Crystal; Symmetry; System; Functional; Remark; Result
gas-phase ion-pair formation e⁻ + SeHMe → SeMe⁺ + H⁻ + e⁻; -; -; CCSD(T)//ωB97X-D3(BJ); not checked against measurements; 0 K thermochemical threshold energy 11.32 eV
CuAl; C2/m; off-center substitutional F at the Al site, Al sublattice 2d, lattice parameter β = 125°; LAK + defect scattering theory; not checked against measurements; direction-averaged residual resistivity per atomic percent in the dilute limit 19.0 μΩ cm per at.%
In0.5Ga0.5As(110) clean surface; -; "reaction PH3(g) → PH2* + H* (dissociative adsorption; PH2 goes to the Ga atom and H to the As atom) at two bonded surface atoms (bare Ga and bare As), 1.46 nm² surface cell"; transition-state theory on RPBE//r2SCAN+rVV10; "r2SCAN+rVV10 missed its lab check on barriers; one random arrangement of the alloy"; "lg(r/s⁻¹) per free surface site, gas → TS, 1 Torr, 400 °C -6.0; lg(r/s⁻¹) per free surface site, gas → TS, 1 Torr, 550 °C -4.4; lg(r/s⁻¹) per free surface site, gas → TS, 1 Torr, 700 °C -3.3"
structurally rearranged OH-functionalized amorphous SiO2 that has adsorbed 2.8 HCl molecules per square nanometer; -; removal of one surface atom as H2O(g), 1.45 nm² surface cell; HSE06//r2SCAN+rVV10; "not checked against measurements; a rebuilt layer, which a real surface needn't reach; an upper bound; one patch of a glass that a learned potential made"; minimum removal energy over the sites sampled, any ligands coming from the surface 0.84 eV